Computed values

| Compound | Symmetry | Method | Result |
|---|---|---|---|
| FO<sub>3</sub>TlU | P2<sub>1</sub>/m | r2SCAN | nearest neighbours (U–O) 1.85 Å; nearest neighbours (U–F) 2.43 Å; nearest neighbours (Tl–O) 2.82 Å |
| Ga<sub>4</sub>Pd<sub>6</sub>Sr | P-6m2 | r2SCAN | nearest neighbours (Pd–Ga) 2.52 Å; nearest neighbours (Sr–Pd) 3.23 Å |
| SrAu6Ga2 | C2/m | r2SCAN | nearest neighbours (Au–Ga) 2.63 Å; nearest neighbours (Sr–Au) 3.34 Å |
| Rb2GeF4 | Cmcm | r2SCAN | nearest neighbours (Ge–F) 1.86 Å; nearest neighbours (Rb–F) 2.81 Å |
| C<sub>13</sub>H<sub>20</sub>BrNO<sub>4</sub> | P-1 | r2SCAN+rVV10 | nearest neighbours (H–O) 0.98 Å; nearest neighbours (C–H) 1.08 Å; nearest neighbours (C–O) 1.21 Å; nearest neighbours (C–N) 1.39 Å; nearest neighbours (C–Br) 1.98 Å |
| Pb4PoS3 | Amm2 | r2SCAN+rVV10 | nearest neighbours (Pb–S) 2.88 Å; nearest neighbours (Pb–Po) 3.17 Å |
| NbMo | Pm-3m | r2SCAN | nearest neighbours (Nb–Mo) 2.79 Å |
| TcI2Cl2 | Immm | r2SCAN+rVV10 | nearest neighbours (Tc–Cl) 2.32 Å; nearest neighbours (Tc–I) 2.68 Å |